Simulation summary

Compound, Space group, Case, Method, Remark, Result, measured
CuTaTi, "P4/nmm, No. 129", -, EAM (force field), -, elastic constant C44 70.43 GPa; highest zone-centre vibration of the computed cell 243.2 cm⁻¹; Poisson's ratio (Hill average) 0.333; longitudinal speed of sound in a polycrystal 3.994 km/s; transverse speed of sound in a polycrystal 1.997 km/s; elastic Debye temperature 263.8 K, -
In2Mg4Pt3Rh3, "P4/mmm, No. 123", 1/1 superlattice, PET-OMat-S (machine-learned potential), -, elastic constant C44 77.48 GPa; Poisson's ratio (Hill average) 0.316; longitudinal speed of sound in a polycrystal 4.316 km/s; transverse speed of sound in a polycrystal 2.241 km/s; elastic Debye temperature 295.1 K, -
CrTi10V, "P-62m, No. 189", 1/1 superlattice, SevenNet-0 (machine-learned potential), -, elastic constant C44 21.04 GPa; Poisson's ratio (Hill average) 0.433; longitudinal speed of sound in a polycrystal 5.373 km/s; transverse speed of sound in a polycrystal 1.848 km/s; elastic Debye temperature 245.4 K, -
CaGeRu2Si, "I4mm, No. 107", -, SevenNet-l3i5 (machine-learned potential), -, elastic constant C44 34.20 GPa; highest zone-centre vibration of the computed cell 373.1 cm⁻¹; Poisson's ratio (Hill average) 0.329; longitudinal speed of sound in a polycrystal 5.262 km/s; transverse speed of sound in a polycrystal 2.659 km/s; elastic Debye temperature 339.5 K, -
Co2InS2, "I4/mmm, No. 139", -, SevenNet-0 (machine-learned potential), -, elastic constant C44 12.75 GPa; highest zone-centre vibration of the computed cell 323.3 cm⁻¹; Poisson's ratio (Hill average) 0.352; longitudinal speed of sound in a polycrystal 3.395 km/s; transverse speed of sound in a polycrystal 1.621 km/s; elastic Debye temperature 207.7 K, -
ordered K0.5Na0.5CuSe, "P-3m1, No. 164", -, optB88-vdW, -, elastic constant C44 17.46 GPa; highest zone-centre vibration of the computed cell 208.5 cm⁻¹; Poisson's ratio (Hill average) 0.261; longitudinal speed of sound in a polycrystal 4.076 km/s; transverse speed of sound in a polycrystal 2.319 km/s; elastic Debye temperature 273.5 K, -
Fe2RbSe2, I4/mmm, -, PET-OMat-S (machine-learned potential), -, elastic constant C44 20.21 GPa; highest zone-centre vibration of the computed cell 234.2 cm⁻¹; Poisson's ratio (Hill average) 0.173; longitudinal speed of sound in a polycrystal 2.976 km/s; transverse speed of sound in a polycrystal 1.872 km/s; elastic Debye temperature 218.1 K, -
Al2AsBiCs2H2, "P3m1, No. 156", 1/1 superlattice, PET-MAD-S 1.6 (machine-learned potential), -, elastic constant C44 19.18 GPa; Poisson's ratio (Hill average) 0.264; longitudinal speed of sound in a polycrystal 3.348 km/s; transverse speed of sound in a polycrystal 1.897 km/s; elastic Debye temperature 208.4 K, -
Co3Ga4Mn, "P4/mmm, No. 123", -, PET-OMat-S (machine-learned potential), -, elastic constant C44 92.40 GPa; Poisson's ratio (Hill average) 0.308; longitudinal speed of sound in a polycrystal 5.228 km/s; transverse speed of sound in a polycrystal 2.752 km/s; elastic Debye temperature 396.3 K, -
Ca4CdPbSn, "R-3m, No. 166", 2/2 superlattice, MACE-MPA-0 (machine-learned potential), -, elastic constant C44 19.41 GPa; Poisson's ratio (Hill average) 0.231; longitudinal speed of sound in a polycrystal 3.605 km/s; transverse speed of sound in a polycrystal 2.133 km/s; elastic Debye temperature 221.7 K, -
wurtzite MgO, P63mc, -, DFT (PBEsol), -, elastic constant C44 60.80 GPa; Poisson's ratio (Hill average) 0.336; longitudinal speed of sound in a polycrystal 7.701 km/s; transverse speed of sound in a polycrystal 3.825 km/s; elastic Debye temperature 560.5 K, "MgO (Fm-3m): Poisson's ratio = 0.18 (298 K); MgO (periclase, Fm-3m): longitudinal speed of sound = 9.7 km/s (298 K, isotropic aggregate (VRH)), Debye temperature = 942 K; MgO (rock salt, Fm-3m): transverse speed of sound = 6.014 km/s (300 K, Hill average of single-crystal constants, ultrasonic pulse)"
ordered W0.5Mo0.5Ru, "P4/mmm, No. 123", -, PET-OMat-S (machine-learned potential), -, elastic constant C44 145.8 GPa; highest zone-centre vibration of the computed cell 204.5 cm⁻¹; Poisson's ratio (Hill average) 0.320; longitudinal speed of sound in a polycrystal 5.627 km/s; transverse speed of sound in a polycrystal 2.896 km/s; elastic Debye temperature 392.2 K, -
As2BiSbSc4, "R-3m, No. 166", 1/1 superlattice, PET-OMat-S (machine-learned potential), -, elastic constant C44 51.02 GPa; Poisson's ratio (Hill average) 0.283; longitudinal speed of sound in a polycrystal 4.500 km/s; transverse speed of sound in a polycrystal 2.475 km/s; elastic Debye temperature 287.1 K, -
BiInSeTe, "R-3m, No. 166", 2/2 superlattice, PET-OMAD-S+D3(BJ) (machine-learned potential), doubtful: it relaxed to a cell whose proportions differ from the given one's by over 8%, elastic constant C44 40.71 GPa; Poisson's ratio (Hill average) 0.326; longitudinal speed of sound in a polycrystal 2.898 km/s; transverse speed of sound in a polycrystal 1.472 km/s; elastic Debye temperature 162.1 K, -
BCuHg2Se4, "I-4, No. 82", -, MACE-MPA-0+D3(BJ) (machine-learned potential), -, elastic constant C44 27.04 GPa; highest zone-centre vibration of the computed cell 488.0 cm⁻¹; Poisson's ratio (Hill average) 0.378; longitudinal speed of sound in a polycrystal 3.472 km/s; transverse speed of sound in a polycrystal 1.540 km/s; elastic Debye temperature 183.3 K, -
CoFeTa4, "I422, No. 97", -, MACE-MPA-0 (machine-learned potential), -, elastic constant C44 63.16 GPa; Poisson's ratio (Hill average) 0.367; longitudinal speed of sound in a polycrystal 4.745 km/s; transverse speed of sound in a polycrystal 2.173 km/s; elastic Debye temperature 291.6 K, -